First-principles data

crystal, space group, method, result
rhombohedral Sr3Al2O6, #166, r²SCAN, average volume per atom 15 A^3/atom
hexagonal La4Pt3Te, #194, r2SCAN+rVV10, bulk modulus 74 GPa